AM05 predicts that InBN2 [R3m] (at 10 GPa) has a m_h* (harmonic average over directions) of 0.384 m_0. revTPSS gives MgSiP2 [R-3m] (remark: doubtful: it includes the strain energy of another functional's geometry) an E_f of -0.3 eV atom⁻¹. PBEsol gives TaVN2 [P-6m2] (remark: doubtful) an electronic DOS in a window of about ±0.2 eV centered on the Fermi energy of 0.091 states/eV per atom. PBEsol gives SnGe2Si3N8 [Pm] (pressure: 5 GPa) a minimum optical phonon frequency ω_min at the Γ point (imaginary modes negative) of 77.71 cm-1, an orientationally averaged electronic relative permittivity ε_r,∞ of 5.014 and a directionally averaged long-wavelength refractive index of 2.239.